crystal; case; theory; remark; A_iso(¹³C) [MHz]; anisotropic ¹³C HFC A_aniso (A∥ = A_iso + 2A_aniso) [MHz]; Voronoi spin population of the atom [electrons]; PAW-sphere s spin population of the atom [electrons]; p-projected spin magnetization within the atom's PAW sphere [electrons]
4H-silicon carbide; F_{i}-V_{Si} pair, 4H polytype, charge 0, spin 3/2, on the hexagonal site of Si, about Cs symmetry, nucleus: C with 3 Si at 1.83 to 1.84 Å, with the most spin, mean of 3 alike; HSE06; "a state with opposed spins is lower; not HSE06's ground state"; 34.8; 22.2; 0.741; 0.028; 0.375